Bi2Sb4As3Se3 (space group P-1)
functional: DFT (PBEsol)
cell volume per atom: 25 A^3/atom

A15 Mo3Sn (space group Pm-3n)
functional: DFT (LDA)
electronic DOS in a window of about ±0.2 eV centered on the Fermi energy: 0.611 states/eV per atom

LiHgBiF$_6$ (space group P3)
functional: vdW-DF3-opt1
computed lowest direct band-gap energy E$_{dir}$: 3.768 eV

CsRb$_2$MnO$_4$ (space group I$\bar{4}$)
functional: DFT (r2SCAN)
magnetic moment: 0.2 μ_B/atom

ZrCu2Ge (space group Fm-3m)
functional: DFT (PBEsol)
lowest ω$_{opt}$(Γ) (< 0 if imaginary): 131.5 cm⁻¹

Pb$_2$Ti$_3$O$_8$ (space group C2/m), biaxially strained by +1% in the (010) plane
functional: DFT (PBEsol)
strain energy per atom: 1.262 meV/atom
avg. in-plane stress (+ = tension): 1.457 GPa

Sc$_2$InAlN$_4$ (space group P2/m), +1.2% [100] uniaxial strain
functional: PET-OMAD-S (machine-learned potential)
cell volume per atom: 11 A^3/atom

post-perovskite calcium stannate, +2% [100] uniaxial strain
functional: QSGW
computed energy band gap: 5.4 eV
experimental value: unstrained CaSnO3 (orthorhombic perovskite): band gap = 4.4 eV

Mo2WAl (space group Fm-3m)
functional: hybrid DFT (HSE06)
lowest ω$_{opt}$(Γ) (< 0 if imaginary): 158.7 cm⁻¹

Ga2Al4N3As3 (space group Pmm2)
functional: DFT (LDA)
ΔH$_f$: -0.7 eV atom⁻¹

GeSi$_5$ (space group Imm2), ε = -2.25% along [010], all other strain components zero
functional: hybrid DFT (HSE06)
computed lowest direct band-gap energy E$_{dir}$: 1.583 eV

YMoN$_3$ (space group Pmc2$_1$)
functional: r²SCANh
computed lowest direct band-gap energy E$_{dir}$: 2.557 eV

Al$_2$NP (space group P3m1), pressurized to 5 GPa
functional: DFT (PBEsol)
cell volume per atom: 14 A^3/atom

VPd$_2$Ag (space group P4/mmm)
functional: optPBE-vdW
lowest ω$_{opt}$(Γ) (< 0 if imaginary): 86.38 cm⁻¹

CeTeH (space group P6$_3$/mmc)
functional: DFT (r2SCAN)
cell volume per atom: 22 A^3/atom

Sr2LaFeRu2O9 (space group P-3m1)
functional: MACE-MPA-0 (machine-learned potential)
cell volume per atom: 13 A^3/atom

Al$_2$SnGeSe$_3$S (space group Cm)
functional: hybrid DFT (HSE06)
electronic DOS in a window of about ±0.4 eV centered on the Fermi energy: 0.225 states/eV per atom
Γ-point frequency of the computational cell's topmost phonon branch: 460.7 cm⁻¹

Ga$_2$Al (space group C2/m)
functional: hybrid DFT (HSE06)
cell volume per atom: 17 A^3/atom

Be4IrGa (space group F-43m)
functional: DFT (r2SCAN)
mass density: 8.641 g cm⁻³
average nearest-neighbor distance: 2.285 Å
unit-cell parameter a: 6.118 Å
average Ga-site bond length (16 nearest neighbors): 2.565 Å

Na2YKI5Br (space group P1)
functional: DFT (PBEsol)
Debye temperature Θ$_D$ from the average sound velocity: 108.0 K

galena (PbS) (space group Fm-3m), +1% uniaxial strain along [110]
functional: hybrid DFT (HSE06)
mass density: 7.446 g cm⁻³
average nearest-neighbor distance: 2.982 Å
distance from sulfur to the closest atom in its first coordination shell: 2.982 Å
longest S–neighbour distance in the first coordination sphere: 2.991 Å
average transverse strain: -0.302 %
experimental value: unstrained PbS (cubic, Fm-3m): density = 7.5 g/cm³

Li$_2$MgSnS$_4$ (space group P2/m)
functional: DFT (r2SCAN)
remark: without LO-TO splitting
highest Γ-point phonon frequency: 360 cm⁻¹

Ga$_7$P$_3$As$_2$Sb$_2$ (space group R3m)
functional: HISS
average electron effective mass: 0.15 m_e

AuRhS$_2$ (space group R$\bar{3}$m)
functional: DFT (PBEsol)
remark: doubtful
lattice parameter c: 20.70 Å